First-principles data

| compound | case | functional | remark | energy relative to AbBcBbA BaAcAaB stacking [meV per unit cell] | interlayer spacing between the facing atomic planes [Å] | electrostatic potential step (vacuum above minus below) [mV] | interlayer shear mode of rigid layers [cm-1] | interlayer breathing mode of rigid layers [cm-1] |
|---|---|---|---|---|---|---|---|---|
| bilayer of WSiGeN4 (N-Si-N-W-N-Ge-N from the bottom) on WSi2N4 in AbBcBbA CbBaBbC stacking | stacking sequence read from the bottom up, capital letters denote anions, lattice-matched by strain | rev-vdW-DF2 | not checked against measurements | 43.59 | 3.129 | -545.7 | 7.3 | 24.6 |